compound	symmetry	functional	result
Cu2ZnSnSeS3	Cm	the study of doping limits (r²SCAN, against HSE06's band edges)	n-type dopability limit below the conduction-band minimum (CBM) 0.39 eV; E_pin(p-type) − E_VBM 0.08 eV
monoclinic LiGeTaO₅	C2/c, monoclinic	the study of doping limits (r²SCAN, against HSE06's band edges)	n-type dopability limit below the conduction-band minimum (CBM) 1.57 eV
trigonal ordered Mg₀.₂Zn₀.₈Se	P3m1, trigonal	the study of doping limits (r²SCAN+rVV10, against HSE06's band edges)	n-type dopability limit below the conduction-band minimum (CBM) -0.04 eV; E_pin(p-type) − E_VBM -0.24 eV; larger of the doping-limit offsets E_C − E_lim(n) and E_lim(p) − E_V -0.04 eV
Cu4CdGe2S7	Cc	the study of doping limits (r²SCAN, against HSE06's band edges)	n-type dopability limit below the conduction-band minimum (CBM) 0.87 eV; E_pin(p-type) − E_VBM 0.17 eV; larger of the doping-limit offsets E_C − E_lim(n) and E_lim(p) − E_V 0.87 eV
Zn3Al2Te6	R3	the study of doping limits (r²SCAN, against HSE06's band edges)	n-type dopability limit below the conduction-band minimum (CBM) 1.051 eV; E_pin(p-type) − E_VBM 0.42 eV
rhombohedral CaCN₂ (calcium cyanamide)	R3̄m, rhombohedral	the study of doping limits (r²SCAN, against HSE06's band edges)	n-type dopability limit below the conduction-band minimum (CBM) -0.01 eV; E_pin(p-type) − E_VBM 0.97 eV; larger of the doping-limit offsets E_C − E_lim(n) and E_lim(p) − E_V 0.97 eV
MgB12C2	Pm	the study of doping limits (r²SCAN, against HSE06's band edges)	n-type dopability limit below the conduction-band minimum (CBM) -0.52 eV; E_pin(p-type) − E_VBM 0.89 eV
monoclinic Ca₅ZnO₆	C2/m, monoclinic	the study of doping limits (r²SCAN, against HSE06's band edges)	n-type dopability limit below the conduction-band minimum (CBM) 1.53 eV; E_pin(p-type) − E_VBM 0.74 eV